Calculated properties

With r²SCAN, we obtain for ZnPbHg2SeTe3 (space group #25) (remark: doubtful: the gap is so narrow that the bands may be inverted) a hole mass (harmonic mean over directions) of 0.543 m_e.
With r²SCAN, we obtain for TlRbBi2S4 (space group #5) a hole mass (harmonic mean over directions) of 0.585 m_e.
With r²SCAN, we obtain for Al7P2As2Sb3 (space group I-4m2) a hole mass (harmonic mean over directions) of 0.265 m_e.
With PBEsol, we obtain for YCuSnS3 (space group #11) a hole mass (harmonic mean over directions) of 0.676 m_e.
Calculations on Rb2Li2SiO4 (space group C2/m) with TASK yield a hole mass (harmonic mean over directions) of 2.126 m_e.
Calculations on CaMgAgAlS4 (space group #82) with r²SCAN yield a hole mass (harmonic mean over directions) of 1.882 m_e, a highest zone-centre vibration of the computed cell of 425.5 cm⁻¹ and an energy of mixing from Mg2AgAlS4 and Ca2AgAlS4 in the I-42m structure of -3.972 meV/atom.
With rVV10, we obtain for HfSn2SSe5 (space group #156) a hole mass (harmonic mean over directions) of 0.552 m_e, a shear modulus (Hill average) of 19.23 GPa, a Young's modulus (Hill average) of 48.77 GPa, an elastic constant C11 of 102.5 GPa and an elastic constant C12 of 27.36 GPa.
With PBEsol, we obtain for KNa4I5 (space group #166) a hole mass (harmonic mean over directions) of 0.856 m_e, a shear modulus (Hill average) of 8.39 GPa, a Young's modulus (Hill average) of 21.42 GPa, an elastic constant C11 of 25.94 GPa and an elastic constant C12 of 9.51 GPa.
Calculations on Li5GaO4 (space group #10) with LDA (remark: doubtful) yield a hole mass (harmonic mean over directions) of 1.397 m_e.
With HSE06, we obtain for NaAlI4 (space group #82) (remark: doubtful) a hole mass (harmonic mean over directions) of 2.210 m_e.
With LDA, we obtain for GaAl4BAs6 (space group Cm) a hole mass (harmonic mean over directions) of 0.195 m_e.
With LDA, we obtain for GaAlN2 (space group #156) (under an applied pressure of 9 GPa) a hole mass (harmonic mean over directions) of 0.771 m_e.
Calculations on Cs3NbO2S2 (space group #44) with r²SCAN (remark: doubtful) yield a hole mass (harmonic mean over directions) of 3.100 m_e.
With r²SCAN, we obtain for Lu2Si2O7 (space group #227) a hole mass (harmonic mean over directions) of 1.347 m_e.
With r²SCAN, we obtain for Si2Se3S (space group C2) a hole mass (harmonic mean over directions) of 1.018 m_e, a highest zone-centre vibration of the computed cell of 503.0 cm⁻¹ and an energy of mixing from SiS2 and SiSe2 in the I-42d structure of 5.443 meV/atom.
With r²SCAN, we obtain for Ga2Al3As4P (space group #160) a hole mass (harmonic mean over directions) of 0.227 m_e.
With LAK, we obtain for K2MgI4 (space group #139) a hole mass (harmonic mean over directions) of 1.219 m_e.
With PBEsol, we obtain for SrCdSn2O6 (space group #146) (remark: doubtful) a hole mass (harmonic mean over directions) of 2.156 m_e.
With AM05, we obtain for Sr2Ca2Bi2S (space group #139) a hole mass (harmonic mean over directions) of 0.182 m_e, a shear modulus (Hill average) of 24.36 GPa, a Young's modulus (Hill average) of 59.72 GPa, an elastic constant C11 of 87.50 GPa and an elastic constant C12 of 9.30 GPa.
With mBEEF, we obtain for LaLuCu2O4 (space group #164) (remark: doubtful) a hole mass (harmonic mean over directions) of 5.040 m_e.
Calculations on Li3H2F (space group P-3m1) with TASK (remark: doubtful) yield a hole mass (harmonic mean over directions) of 1.112 m_e.
Calculations on MgCdHg3Te5 (space group R3m) with TASK yield a hole mass (harmonic mean over directions) of 0.123 m_e.
Calculations on LiAlSnS4 (space group I-4) with r²SCAN (remark: doubtful) yield a hole mass (harmonic mean over directions) of 1.737 m_e.
With HSE06, we obtain for Cs3LaLu2S6 (space group #8) (remark: doubtful) a hole mass (harmonic mean over directions) of 0.708 m_e.
With r²SCAN, we obtain for Cs2SrZn2Se3S (space group #8) (remark: doubtful) a hole mass (harmonic mean over directions) of 0.803 m_e.
Calculations on Ta3VO10 (space group #1) with PBEsol yield a hole mass (harmonic mean over directions) of 3.945 m_e, a shear modulus (Hill average) of 68.29 GPa, a Young's modulus (Hill average) of 173.5 GPa, a highest zone-centre vibration of the computed cell of 945.2 cm⁻¹, an energy of mixing from Ta2O5 and V2O5 in the C2/c structure of 17.52 meV/atom and a Poisson's ratio (Hill average) of 0.270.
Calculations on CaAlGa3O7 (space group #1) with r2SCAN+D3(BJ)-ATM (remark: doubtful) yield a hole mass (harmonic mean over directions) of 1.819 m_e.
Calculations on Ge3Si (space group P-4m2) (at 4 GPa) with LDA (remark: doubtful: the gap is so narrow that the bands may be inverted) yield a hole mass (harmonic mean over directions) of 0.102 m_e.
Calculations on Na2H4O2BrI (space group Pmm2) with r2SCAN+D3(BJ)-ATM (remark: doubtful) yield a hole mass (harmonic mean over directions) of 1.037 m_e.
With HSE06, we obtain for Hg3S2Se (space group Cmc21) (remark: doubtful: the gap is so narrow that the bands may be inverted) a hole mass (harmonic mean over directions) of 0.084 m_e.
Calculations on GaAl2B2As5 (space group R3m) with r²SCAN yield a hole mass (harmonic mean over directions) of 0.225 m_e.
Calculations on KSnSeS2 (space group P1) with LDA yield a hole mass (harmonic mean over directions) of 1.415 m_e and an energy of mixing from KSnS3 and KSnSe3 in the P-1 structure of 9.234 meV/atom.